Computed values

| Formula | Space group | Case | Theory | Remark | Result |
|---|---|---|---|---|---|
| Ta$_{2}$S | - | atomically thin sheet | optB88-vdW | - | work function 4.1 eV |
| cubic V$_{3}$Cr$_{5}$ | Im$\bar{3}$m | neutral vanadium-on-chromium antisite (next to 8 Cr), 32-atom simulation cell, Cr-rich chemical potentials | rVV10 | doubtful: it includes the strain energy of another functional's geometry | defect formation energy 0.2 eV |